First-principles data

ZrBr2 (space group R-3) by rev-vdW-DF2 (remark: not checked against measurements; has imaginary modes; open d shells are described poorly without a U) → formation energy per atom (from solid Zr and Br₂ gas) -1.48 eV/atom
neutral Ti atom interacting with a neutral Hg atom in vacuum, lowest electronic state found, head-on collision, by centre-of-mass energy by scalar-relativistic PBE0 (remark: not checked against measurements) → minimum internuclear distance at a collision energy of 1 eV 2.227 Å, minimum internuclear distance at a collision energy of 3 eV 2.012 Å, minimum internuclear distance at a collision energy of 10 eV 1.719 Å, minimum internuclear distance at a collision energy of 30 eV 1.430 Å, minimum internuclear distance at a collision energy of 100 eV 1.123 Å, minimum internuclear distance at a collision energy of 300 eV 0.876 Å
monoclinic ZrO2 (space group P21/c), As on Zr's site, charge -1, no free-carrier scattering, 1e20 defects/cm³ by PBEsol (partly with r2SCAN force constants) + T-matrix and Boltzmann transport (remark: the same calculation in r2SCAN missed its lab check on dopants that give free carriers; the defect's scattering is probably a little low; the host's anharmonic force constants fit less well than usual) → mean phonon-defect scattering rate τ⁻¹ at 1.5 THz from the force-constant perturbation VK alone 0.81 ns⁻¹, mean phonon-defect scattering rate τ⁻¹ at 2 THz from the force-constant perturbation VK alone 3.0 ns⁻¹, mean phonon-defect scattering rate τ⁻¹ at 3 THz from the force-constant perturbation VK alone 33 ns⁻¹, mean phonon-defect scattering rate τ⁻¹ at 4 THz from the force-constant perturbation VK alone 76 ns⁻¹, mean phonon-defect scattering rate τ⁻¹ at 6 THz from the force-constant perturbation VK alone 73 ns⁻¹, mean phonon-defect scattering rate τ⁻¹ at 8 THz from the force-constant perturbation VK alone 97 ns⁻¹
gaseous SiHI2⁺, singlet, cation of: diiodosilyl radical by ωB97X-D3(BJ) → stockholder (Hirshfeld) charge on Si 0.47 e, stockholder (Hirshfeld) charge on H 0.02 e, Hirshfeld partial charge on each iodine atom 0.26 e